| compound | symmetry | system | functional | remark | result |
|---|---|---|---|---|---|
| stage-2 lithiated graphite (LiC12) | - | two-dimensional (2D) nanosheet, 3 layers | r²SCAN+D3(BJ) | - | density of states within about 0.2 eV of the Fermi level 0.132 states/eV per atom |
| YPt3As | I4mm | (100)-oriented surface, 6.0 Å film | HISS | - | density of states within about 0.2 eV of the Fermi level 0.342 states/eV per atom |
| Sc3RhNi2Sn3 | - | (10-10)-oriented slab, about 13 Å thick (on the ordered crystal's own axes) | optB88-vdW | - | density of states within about 0.2 eV of the Fermi level 0.636 states/eV per atom |
| SrMg2Ag | - | (001)-oriented slab, about 13 Å thick | PBEsol | doubtful | density of states within about 0.2 eV of the Fermi level 0.565 states/eV per atom |
| ZrRhAs | P-62m | (10-10) surface, 11.5 Å film | r2SCAN | doubtful: the cell's symmetry or starting geometry may have kept it from a lower structure | density of states within about 0.2 eV of the Fermi level 0.613 states/eV per atom |
| Ir5Pt | Cmmm | - | r²SCAN+SOC | - | density of states within about 0.2 eV of the Fermi level 0.963 states/eV per atom |
| NpTe | Fm-3m | - | HSE06 | - | density of states within about 0.2 eV of the Fermi level 1.468 states/eV per atom; spin polarisation near the Fermi level 76.80 %; largest spin moment on one atom 3.873 μB |
| NbWGe2Si2 | C2/m | - | optB88-vdW | - | density of states within about 0.2 eV of the Fermi level 0.261 states/eV per atom |
| TiV2WN2 | Imm2 | (100)-oriented surface, 5.9 Å film | SCAN+rVV10 | - | density of states within about 0.2 eV of the Fermi level 0.873 states/eV per atom |
| Co2PdNi | P-6m2 | (11-20)-oriented surface, 6.4 Å film | r2SCAN | - | density of states within about 0.2 eV of the Fermi level 0.837 states/eV per atom; spin polarisation near the Fermi level -60.73 %; largest spin moment on one atom 2.189 μB |
| Hf3Mn2Fe | P4/mmm | - | PBEsol | - | density of states within about 0.2 eV of the Fermi level 0.862 states/eV per atom; spin polarisation near the Fermi level -52.79 %; shear modulus (Hill average) 76.56 GPa; Young's modulus (Hill average) 200.3 GPa; elastic constant C11 314.7 GPa; elastic constant C12 108.5 GPa |
| K2NbCl2Br4 | C2/m | (001) surface, 5.9 Å film | r2SCAN | - | density of states within about 0.2 eV of the Fermi level 1.147 states/eV per atom |
| ZrNi2Si2 | I4/mmm | - | HSE06 | - | density of states within about 0.2 eV of the Fermi level 0.370 states/eV per atom |
| CaYSeS | R3m | (11-20)-oriented surface, 7.9 Å film | TM | - | density of states within about 0.2 eV of the Fermi level 0.637 states/eV per atom |
| TaCo4Ga3 | I4/mmm | (100)-oriented surface, 6.1 Å film | HSE06 | - | density of states within about 0.2 eV of the Fermi level 0.341 states/eV per atom; spin polarisation near the Fermi level 2.05 %; largest spin moment on one atom 1.699 μB |
| Sc4Pt2Ag | R-3m | (10-11)-oriented surface, 11.8 Å film | r2SCAN | - | density of states within about 0.2 eV of the Fermi level 0.769 states/eV per atom |